{"formula": "BeGa2O4", "sg": "I-4", "case": "(110) surface", "xc": "r²SCAN", "remark": "may be polar", "surface energy per unit area [J/m²]": 1.85}
{"formula": "(110)-oriented Nb₃ScBa₄O₁₂ surface", "sg": "Im3̄m, no. 229", "xc": "r²SCAN", "surface energy per unit area [J/m²]": 1.35}
{"formula": "(101)-oriented Mg₅Si₃ surface", "sg": "I4/mcm, no. 140", "xc": "GGA-PBEsol", "surface energy per unit area [J/m²]": 0.90}
{"formula": "(001)-oriented Th₃PoO₈ surface", "sg": "Cm, no. 8", "xc": "r²SCAN", "surface energy per unit area [J/m²]": 0.83}
{"formula": "(112̄4)-oriented Re₂GeSi surface", "sg": "P6̄m2, no. 187", "xc": "r²SCAN", "surface energy per unit area [J/m²]": 2.18}
{"formula": "(202̄1)-oriented InRhZr surface", "sg": "P6̄2m, no. 189", "xc": "r²SCAN", "surface energy per unit area [J/m²]": 1.57}
{"formula": "(110)-oriented W₂TaGeSi₅ surface", "sg": "I4mm, no. 107", "xc": "r²SCAN", "surface energy per unit area [J/m²]": 2.25}
{"formula": "(0001)-oriented InAgY₂Te₄ surface", "sg": "R3m, no. 160", "xc": "r2SCAN+rVV10", "surface energy per unit area [J/m²]": 0.25}